DFT results

| crystal | symmetry | case | method | remark | result |
|---|---|---|---|---|---|
| W$_{5}$Ta$_{3}$ | P4/mmm | - | r²SCAN | - | cell volume per atom 17 Å3/atom |
| Ag2BrCl | Cmmm | - | GGA-PBEsol | - | E$_{f}$ -0.4 eV per atom |
| Mg$_{7}$S$_{3}$SeTe$_{3}$ | R3m | - | PET-OMat-S (machine-learned potential) | - | bulk modulus 42 GPa |
| Lu3Zr2N4 | P-3m1 | - | PET-OMAD-S (machine-learned potential) | without LO-TO splitting | highest optical phonon frequency at Γ 563 cm-1 |
| Sn$_{2}$Cs$_{2}$BrCl$_{5}$ | Cm | - | r2SCAN+rVV10 | - | computed E$_{g}$ 2.7 eV |
| W$_{5}$AlTa$_{4}$ | P4/mmm | +0.5% (001) biaxial strain | EAM (force field) | - | lowest optical-branch frequency at the BZ center (negative for an imaginary mode) 47.62 cm-1 |
| Pb$_{4}$GeSn$_{3}$ | P-43m | - | r²SCAN | - | D(E) averaged from about 0.2 eV below to about 0.2 eV above E$_{F}$ 0.147 states/eV per atom |
| GdKTe$_{2}$ | R-3m | [0001] axis strained uniaxially by -0.8% | r2SCAN0 | - | computed E$_{g}$ 2.5 eV |
| ScInCs$_{2}$S$_{4}$ | P-3m1 | - | r²SCAN | - | computed E$_{g}$ 2.3 eV |
| GaYMgO$_{4}$ | Imma | - | GW (G₀W₀@HSE06) | - | computed lowest direct bandgap 5.218 eV |
| Rb$_{4}$Br$_{3}$I | Cmmm | - | GGA-PBEsol | - | electron effective mass 0.35 m_e |
| Zn$_{2}$LaSrSb$_{2}$ | P-3m1 | - | GGA-PBEsol | - | cell volume per atom 26 Å3/atom |